First-principles data

| Crystal | Symmetry | System | Method | Remark | Result |
|---|---|---|---|---|---|
| ligand-exchange pathway from HfI4 + SiH(CH3)3 to HfHI3 + SiI(CH3)3 in the gas phase | - | - | PW6B95-D3(BJ)//ωB97X-D3(BJ) | not checked against measurements | reaction enthalpy at 298 K 96.0 kJ/mol |
| bare zinc-blende ZnS(110) | - | surface Zn atom (bonded to 3 S, and to Cl of the adsorbate; 0.3 Å below the adsorbate-free surface's top heavy atom) beside intact adsorbed HfCl4, at a coverage of 0.82/nm² | HSE06 ΔSCF on r2SCAN+rVV10 geometries | its lab check passed, but had no case like this; its calibration, in a metal, may not carry over | core-level Zn 2p3/2 binding energy (from the vacuum level of the adsorbate-free surface, calibrated to one measured line) 1027.25 eV |
| reaction Ni(Me-amd)* → Ni* + Me-amd* on Al-terminated NiAl(100) | - | Me-amd: N,N'-dimethylacetamidinate | harmonic transition-state theory on r2SCAN+rVV10//rev-vdW-DF2 | the same calculation in rev-vdW-DF2 missed its lab check on barriers; an earlier saddle may be higher | log10 of the forward rate constant in s⁻¹ (200 °C) 7.3; log10 of the forward rate constant in s⁻¹ (300 °C) 8.4; log10 of the forward rate constant in s⁻¹ (400 °C) 9.1; log10 of the backward rate constant in s⁻¹ (300 °C, per site at unit coverages) 7.4 |
| bare RuAl(110) | - | ordered monolayer of the carboxylic acid C12H25NO2 (R-COOH → RCOO* + ½ H2, R = 11-aminoundecyl), 3.99 molecules per nm², 1 per cell | rev-vdW-DF2 | this kind of calculation missed its lab check; r2SCAN+rVV10's magnetism here may be an artefact; such changes were mostly too negative | change in work function on coating -2.25 eV |
| amorphous InGaZnO_x (In/Ga/Zn molar ratio 2/1/3) | - | In atom (bonded to 6 O at 2.08 to 2.35 Å), quenched, defect-free, sample ID 4 | r2SCAN with semicore states | such values missed their lab check, which had only other elements; a learned potential made the glass | quadrupole coupling C_Q of ¹¹⁵In 301 MHz |
| gaseous BCl2(OMe) | - | name: dichloro(methoxy)borane | binary-encounter-Bethe (BEB) theory on G0W0 levels//ωB97X-D3(BJ) | not checked against measurements | total electron-impact ionization cross section at 100 eV 12.4 Å²; total electron-impact ionization cross section at 200 eV 9.84 Å²; total electron-impact ionization cross section at 500 eV 5.78 Å²; total electron-impact ionization cross section at 1000 eV 3.50 Å² |
| 5-coordinated surface site of ScF3 (100) | - | ligand transfer F* + Al(CH3)3 → CH3* + AlF(CH3)2, which hands CH3 to a top Sc atom (originally bonded to 5 F; already with 1 CH3 in place of as many F), surface unit cell of 1.62 nm² | r2SCAN+rVV10 | - | length of the new C-Sc bond in the product 2.38 Å |
| freestanding ZrO2 membrane with (001) faces and 6 cation layers, derived from the polar oIII polymorph (Pca2_1) | - | c as the polar axis, uptake of 2 H2O per surface plus transfer of 1 H⁺ from the positive to the negative surface, cell area 27 Å² | LDA on r2SCAN+rVV10 geometries | not checked against measurements; rough, as the bare film leaves this phase | energy change from the bare film (per cell, taking up H2O, negative if favorable) -7.679 eV |
| single H atom adsorbed on Ag(110) | - | - | transition-state theory on PBEsol with r2SCAN+rVV10's prefactor | the same calculation in r2SCAN+rVV10 missed its lab check on barriers; only a scale, as the barrier is under 3 kT | rate per path of hopping in the easiest direction (250 °C) 8.5e+11 s⁻¹; rate per path of hopping in the easiest direction (400 °C) 1.6e+12 s⁻¹ |
| amorphous InGaZnO_x (In/Ga/Zn molar ratio 3/1/2) | - | O atom (of a hydroxyl; neighbours Zn at 2.00 Å (which has 4 O), In at 2.21 Å (5 O), In at 2.27 Å (6 O); H at 0.971 Å; 0.97 Å from the defect) at interstitial H (charge +1; as a hydroxyl; nearest metals Zn at 2.2 Å, Ga at 2.5 Å, In at 2.6 Å, In at 2.9 Å and In at 2.9 Å) | LAK with a full core hole on r2SCAN geometries | such values missed their lab check; a learned potential made the glass | shift of the onset of the O K-edge absorption (relative to the same atom without the defect) 2.09 eV; shift of the centroid of the O K-edge absorption (relative to the same atom without the defect) 1.32 eV |
| Al-N bond-breaking step in wet etching of AlN (modeled by the Al(NH2)2(NH3)-NHAl(NH2)2(NH3) cluster) by liquid water | - | model with 3 extra explicit waters, bond hydrolysis in pure water | B3LYP-D4/C-PCM | this method missed its lab check; the metal has fewer neighbors than in many solids, so may react far more easily than its film; the metal may hold too few waters; ωB97M-V's barriers on metals are below measured ones; forms with a further bridge, which can be much lower, were left out | Gibbs energy rise at 25 °C (between the two points that set ωB97M-V's barrier) 32.0 kJ/mol |
| vacant oxygen site near the boundary between amorphous Al2O3 and the (-201) face of β-phase Ga2O3 | - | in the amorphous Al2O3, 5.0 Å away from interface 1 | HISS | one site in one model; one charge is only metastable; a lower structure may be missing; the same calculation in HSE06 missed its lab check | transition level above valence band of β-Ga2O3 (+2/+1) 5.72 eV |
| amorphous Ga2O3 | - | O atom (bonded to 3 Ga; 3.65 Å from the defect) at an O vacancy (charge 0; the missing O was bonded to 3 Ga; nearest metals Ga at 2.1 Å, Ga at 2.1 Å, Ga at 2.3 Å, Ga at 3.0 Å and Ga at 3.2 Å) | r²SCAN | such values missed their lab check; a learned potential made the glass | quadrupole coupling C_Q of ¹⁷O 4.58 MHz; field-gradient asymmetry η 0.56 |
| (0001) surface of LaF3 | - | ligand transfer F* + TaCl5 → Cl* + TaFCl4, which hands Cl to a top La atom (originally bonded to 9 F), surface unit cell of 1.33 nm² | transition-state theory on r2SCAN+rVV10 | this method missed its lab check on barriers; a higher saddle may lie on the way; a lower path may exist; other bonds change too; the products lie above the transition state; the saddle may be that of another motion | log10 of the rate constant of crossing the barrier in s⁻¹ (from the adsorbed state, 150 °C) 4.1; log10 of the rate constant of crossing the barrier in s⁻¹ (from the adsorbed state, 250 °C) 5.8; log10 of the rate constant of crossing the barrier in s⁻¹ (from the adsorbed state, 350 °C) 6.9 |
| Ir (iridium) | Fm-3m, cubic | randomly placed In atoms on Ir sites, mean over directions with stationary atoms, 12.0 defects for every 100 sites of the host lattice | r2SCAN + Kubo-Greenwood on PBEsol geometries | - | residual resistivity 56.2 μΩ cm; residual resistivity per defect concentration 4.7 μΩ cm per % of sites |
| InGaZnO4 (amorphous) | - | reaction Ga-O + H2O → Ga-OH + H-O of one molecule with one Ga-O bond, at a 1.84 Å scissile bond chosen as representative, where the attacked gallium has 4 O ligands and the leaving oxygen binds 2 Ga and 1 Zn at 118° and 122° to the bond | rev-vdW-DF2 on r2SCAN+rVV10 geometries | not checked against measurements; a learned potential made the glass; other bonds change too; the search is unsure in glasses with a metal; includes a lasting rearrangement of the glass | energy of the molecule beside the bond before it reacts (relative to the free gas and the empty glass) 1.37 eV |